DFT results

With DD-PBE0, we obtain for an interstitial N₂ molecule in amorphous In-Ga-Zn oxide (In:Ga:Zn = 10:1:1) (at a site beside a void where it rests at charge 0 as an N2 molecule, with N bonded to In at 2.64 Å, and N bonded to In at 2.47 Å, Fermi level at the conduction band minimum, against N2 gas) (remark: a learned potential made the glass; not checked against measurements; without dispersion; one site in one model; includes a lasting rearrangement of the glass) a formation energy in charge state 0 of 1.73 eV. With RPBE//rev-vdW-DF2, we obtain for the reaction Ru(Cp)* + H* → Ru* + CpH* on Ru/Si-terminated CsCl-type RuSi(110) (remark: the saddle is only one stage's, and another may be higher; DFT didn't follow the whole path) an activation barrier with respect to the separately adsorbed reactants of 3.05 eV. Calculations on OH⁻-mediated Si–N bond breaking in the Si(NH₂)₂(OH)-NHSiH₃ cluster model of silicon nitride in water (no further explicit waters, etchant at 1 mol/L, associative path) with ωB97M-V/SMD//B3LYP-D4 (remark: this method missed its lab check; the change with temperature is unreliable; with so few waters the separated reactants lie too high, so the etchant seems too reactive; ωB97M-V's Si-N barriers are far below those from measured etch rates) yield a maximum Gibbs energy rise from the reactants or any minimum to a later transition state at 80 °C of 71.3 kJ/mol and a per-bond log10 TST rate (rate in s⁻¹) for 1 M etchant at T = 80 °C of 2.3. With transition-state theory on optB88-vdW//r2SCAN+rVV10, we obtain for the reaction [C8H17S]* + Mo(CO)6 → [C8H17S]Mo(CO)5* + CO at a full inhibitor layer of 1-octanethiol (bound by OctSH → C8H17S* + ½ H2; 5.9 per nm²), less one molecule per cell, on bare Mo(110) (1.54 nm² cell, gas at 10 Pa) (remark: not checked against measurements; a structure isn't fully relaxed; from a constrained structure, not a true saddle; the reference layer relaxed to a lower form; with estimated vibrations) an activation energy for reaction out of the adsorbed state from the Arrhenius equation at 250 °C of 3.16 eV, a log10(k/s⁻¹) from the adsorbed state at 250 °C of -21.5 and a log10 of the reaction probability per impingement at T = 250 °C of -34.4. With PBEsol + spin-orbit coupling + Landauer transport, we obtain for the Σ41 (540)[001] symmetric tilt grain boundary in fcc Ir (remark: the same calculation in r2SCAN missed its lab check) a specific resistance of 0.339 fΩ m², a ⟨R⟩, average electron reflection probability of 39.6 % and an area-normalized Landauer conductance of 1.168 ×10¹⁵ S/m². With HSE06 on r2SCAN geometries, we obtain for a Ga atom (bonded to 4 O; 3.07 Å from the defect) at an O vacancy holding one H (charge -1; as H on metal; the missing O was bonded to 1 In and 2 Ga; nearest metals Ga at 1.6 Å, Ga at 2.2 Å, In at 2.5 Å, Ga at 2.7 Å and Ga at 3.5 Å) in non-crystalline In–Ga–Zn oxide with [In]:[Ga]:[Zn] = 2:3:1 (remark: such values missed their lab check; a learned potential made the glass; it may ionize in a larger cell; metals trap two of the electrons, and in HSE06 such forms are almost never as stable as charge +1) a C_Q (e²qQ/h) of ⁷¹Ga of -26.8 MHz. Calculations on Asᵢ migration in rutile germanium dioxide (space group #136) (path: the lowest for long-range travel along one line, charge +3) with DFT (r2SCAN) (remark: a rival form or path lies close; not checked against measurements) yield an activation energy for migration under hydrostatic strain, volume change -1.5% of 1.954 eV, an activation energy for migration under hydrostatic strain, volume change +1.5% of 1.841 eV, an Em at +2% biaxial (001) in-plane strain of 1.254 eV, an Em under [100] uniaxial stress at -1% strain (most favourable orientation) of 1.914 eV and an Em under [100] uniaxial stress at +1% strain (most favourable orientation) of 1.767 eV. Calculations on H-covered TiN(100) at a coverage of 11.2 H atoms/nm², starting from the clean surface (0.71 nm² surface cell) with r2SCAN+rVV10 (remark: a rebuilt layer, which a real surface needn't reach) yield a surface work function of 2.54 eV and a ΔΦ relative to the unmodified surface of -0.26 eV. Calculations on the silicon–germanium neutral-atom pair in isolation (for the lowest-energy unrestricted determinant found) with scalar-relativistic r2SCAN yield a total spin squared ⟨S²⟩ at an interatomic distance of 1.1 Å of 0.00, a total spin squared ⟨S²⟩ at an interatomic distance of 1.2 Å of 0.00, a total spin squared ⟨S²⟩ at an interatomic distance of 1.3 Å of 0.00, a total spin squared ⟨S²⟩ at an interatomic distance of 1.4 Å of 0.00, a total spin squared ⟨S²⟩ at an interatomic distance of 1.5 Å of 0.00 and a total spin squared ⟨S²⟩ at an interatomic distance of 1.6 Å of 0.00. Calculations on an O atom (bonded to 3 In at 2.04 to 2.21 Å) in In₂O₃ in the amorphous phase (undefected host, quenched structure no. 4) with r2SCAN with semicore states (remark: such values missed their lab check; a learned potential made the glass) yield a C_Q(¹⁷O) of -4.30 MHz. Calculations on Cl–H bond cleavage in adsorbed HCl, leaving Cl* and H*, on NiSi(111) with mixed Ni/Si termination with RPBE//rev-vdW-DF2 yield an activation energy (Ea) relative to the adsorbed reactant state of 0.14 eV and a transition-state level on the energy profile, with the gas-phase reactant as zero of 0.18 eV. With r2SCAN+rVV10, we obtain for a Si atom (in C8H11O2Si; bonded to 2 O and C, and to O of the surface) of the adsorbed product of the step O-H* + SiPh(OMe)3 → O-SiPh(OMe)2* + MeOH on hydroxylated α-Al₂O₃(0001) (15.3 bridging OH/nm²) (coverage 0.73 × 10¹⁴ cm⁻²) (remark: the product may have lower forms) a bond distance R(Si–O) of 1.65 Å, a bond distance R(Si–C) of 1.87 Å, a bond length between adsorbate Si and surface O of 1.61 Å and a vertical offset Δz from the highest non-H atom of the pre-adsorption surface of 1.8 Å. Calculations on gaseous CHCl2Br (name: bromodichloromethane) with ωB97X-D3(BJ) yield a C–H distance of 1.083 Å, a carbon–chlorine distance (centre to ligand) of 1.755 Å, a C–Br distance of 1.923 Å, a bond angle ∠(Br–C–Cl) of 111 deg, a bond angle ∠(Br–C–H) of 107 deg and an angle subtended at C by two Cl atoms of 111 deg. Calculations on the nearest metal to an H on metal at an O vacancy holding one H (charge -1; with two electrons trapped on metals) in amorphous InGaO_x (In/Ga = 3/1) with HSE06 ΔSCF on r2SCAN geometries (remark: not checked against measurements; a learned potential made the glass; most sites may ionize in a larger cell; some sites include a lasting rearrangement of the glass; most sites are probably less stable than at charge +1) yield a 1-standard-deviation spread of the Ga 2p XPS chemical shift over the 5 sites at which that atom is gallium of 0.15 eV. With rev-vdW-DF2, we obtain for the surface reaction cyclo[C(CH₃)(SiI₃)CHCHCHCH](ads) → cyclo[C(CH₃)(SiI₂)CHCHCHCH](ads) + I(ads) on PtSi(011) (Si termination, b < a < c setting) (remark: not checked against measurements) a reaction energy for separately adsorbed reactants and products of -1.74 eV. Calculations on the oxygen interstitial in beta-silicon nitride with DD-RSH-CAM (remark: a lower state may be missing; this method missed its lab check) yield a (0/-) thermodynamic transition level above the valence band edge of 3.12 eV, a (0/-) thermodynamic transition level below the conduction band edge of 3.76 eV, a (-/2-) thermodynamic transition level above the valence band edge of 3.47 eV and a (-/2-) thermodynamic transition level below the conduction band edge of 3.41 eV. Calculations on loss of one H atom from adsorbed CH₃OH to the surface, forming CH₃O* and H*, on Si-terminated NbSi₂(101̄2) with harmonic transition-state theory on optB88-vdW//rev-vdW-DF2 (remark: the same calculation in rev-vdW-DF2 missed its lab check on barriers) yield a log10 of the forward rate coefficient in s⁻¹ at 200 °C of 9.6, a log10 of the forward rate coefficient in s⁻¹ at 300 °C of 10.1, a log10 of the forward rate coefficient in s⁻¹ at 400 °C of 10.5, a log10 of the backward rate constant in site⁻¹ s⁻¹ at 300 °C and unit coverages of -1.7 and a log10 γ at 300 °C, γ = reaction probability per gas-surface collision of -1.1. Calculations on an isolated pair of neutral Zn and Kr atoms (lowest electronic state found, spin-unrestricted) with scalar-relativistic r2SCAN yield a net number of unpaired spins at a separation of 0.25 Å of 0.00, a net number of unpaired spins at a separation of 0.3 Å of 2, a net number of unpaired spins at a separation of 0.35 Å of 2, a net number of unpaired spins at a separation of 0.4 Å of 2, a net number of unpaired spins at a separation of 0.45 Å of 2 and a net number of unpaired spins at a separation of 0.5 Å of 2. With ωB97M-V//ωB97X-D3(BJ), we obtain for the reaction LaBr₃(g) → LaBr₂(g) + Br(g) (remark: not checked against measurements) a 0 K bond dissociation energy of 4.69 eV. Calculations on a Ga atom (neighbours O at 1.81, 1.84, 1.86 and 1.89 Å; nearest metal Zn at 2.83 Å; 3.3 Å from the defect) at interstitial H (charge 0; as H on metal; nearest metals Zn at 1.6 Å, Zn at 1.7 Å, Zn at 2.6 Å, Zn at 2.7 Å and Ga at 3.3 Å) in amorphous GaZnO_x (Ga/Zn = 1/5) with DFT (r2SCAN) (remark: a learned potential made the glass; the structure isn't a minimum in HSE06; this form is never the stable one in HSE06) yield an integrated s spin density within the atom's PAW sphere of -0.001 electrons, a l = 1 projected spin population in the atom's PAW augmentation sphere of -0.001 electrons and a d-orbital spin population in the atom's PAW sphere of 0.001 electrons. With DFT (LDA), we obtain for t-phase Hf₀.₅Zr₀.₅O₂ (P42/nmc) with 3.12% Mg (cation-site basis) and 1.56% compensating O vacancies (O-site basis) (Zr₁₆Hf₁₅MgO₆₃ SQS supercell, one configuration, matched to the polar phase's (111) plane at +2% biaxial strain, own lowest-energy orientation) (remark: the same calculation in r2SCAN+rVV10 missed its lab check; the tetragonal cell is distorted, and is tetragonal only on average) an average clamped static dielectric constant of 28.1, a static permittivity normal to the film at fixed strain, with its fourfold axis at about 55° to the film's normal of 26.4, a lowest principal low-frequency permittivity at constant strain, electronic plus ionic of 20.8, an intermediate principal value of the clamped static dielectric tensor of 30.4 and a highest principal component of the static clamped-strain permittivity of 33.2. With PBE0-D3(BJ), we obtain for the gas-phase reaction iPr-dad → CH3CH(CH3)NCHCHN + CH3CHCH3 (iPr-dad: 1,4-diisopropyl-1,4-diazabutadiene) (remark: not checked against measurements) a molar reaction enthalpy at 298 K of 308.2 kJ/mol and a molar reaction entropy at 298 K, 1 bar of 215 J/(mol K). Calculations on perovskite SrTiO3 with 4 Ca for Sr in 8 formula units (one quasi-random cell, (110) film at +2% biaxial strain, space group P1, pseudocubic axes a ≤ b) with DFT (LDA) (remark: not checked against measurements; for one orientation of the dopants) yield a unit cell parameter a of 3.808 Å, a lattice parameter b of 3.867 Å, a length of lattice vector c of 3.899 Å and a Vf.u. of 57.39 Å^3. Calculations on substitutional fluorine on the tellurium site in alpha-arsenic telluride (space group #12) (Wyckoff position 4i, 3-fold coordinated by As, average bond length 2.82 Å) with DD-RSH-CAM (remark: spin-orbit coupling matters here, and is left out; this method missed its lab check) yield a (+/-) thermodynamic transition level above the valence band edge of 0.45 eV and a (+/-) thermodynamic transition level below the conduction band edge of 0.15 eV.